Simulation summary

hybrid DFT (HSE06) run on Na2AsH [I4mm] finished: calculated smallest direct gap = 1.740 eV
LC-ωPBE run on rock-salt PbSe [Fm-3m] finished: calculated smallest direct gap = 4.276 eV; vs lab value: smallest direct gap = 0.29 eV (rocksalt, 300 K)
SCAN0 run on Ga3AlAsSb3 [Pmm2], +2.4% biaxial strain in the (100) plane (remark: doubtful) finished: calculated smallest direct gap = 1.152 eV
hybrid DFT (HSE06) run on ordered Mg₀.₂₅Cd₀.₂₅Zn₀.₅Se [P4̄2m, No. 111] finished: calculated smallest direct gap = 2.373 eV
GW (G0W0 from HSE06) run on CdZn₂Se₃ [P3m1, No. 156], at 1.5 GPa finished: calculated smallest direct gap = 2.304 eV
DFT (r2SCAN) run on Mg2CdP2 [P3m1] finished: calculated smallest direct gap = 1.502 eV
hybrid DFT (HSE06) run on ordered In₀.₅Al₀.₅Sb [P4̄m2, No. 115], at 1 GPa finished: calculated smallest direct gap = 1.339 eV
r2SCAN+SOC run on ordered Mg₀.₆Hg₀.₄Te [R3m, No. 160], at 1 GPa finished: calculated smallest direct gap = 0.620 eV
DD-r2SCANH run on B₃N₂P [I4̄m2, No. 119], -1.5% biaxial strain in the (110) plane finished: calculated smallest direct gap = 2.649 eV
hybrid DFT (HSE06) run on In2Ga2AsP3 [R3m], at 2 GPa finished: calculated smallest direct gap = 0.814 eV
hybrid DFT (HSE06) run on Y₂O₂Se [P3̄m1, No. 164], +3.6% biaxial strain in the (0001) plane finished: calculated smallest direct gap = 3.592 eV
SCAN0 run on ordered GaP₀.₄As₀.₂Sb₀.₄ [I4̄m2, No. 119] finished: calculated smallest direct gap = 1.726 eV
hybrid DFT (HSE06) run on CaSbO2Cl [P21/m], +2% biaxial strain in the (001) plane, other dimensions held finished: calculated smallest direct gap = 4.884 eV
DFT (r2SCAN) run on wurtzite ZnS [P63mc], -0.8% uniaxial strain along [11-20] finished: calculated smallest direct gap = 2.767 eV; vs lab value: unstrained ZnS (2H, P63mc): band gap = 3.91 eV (2 K, gap at Gamma)
GW (G0W0 from r2SCAN) run on ordered Mg₀.₆Zn₀.₄S₀.₂Te₀.₈ [Cm, No. 8] finished: calculated smallest direct gap = 3.099 eV
revPBE0 run on ordered AlAs₀.₆Sb₀.₄ [I4̄m2, No. 119] finished: calculated smallest direct gap = 2.337 eV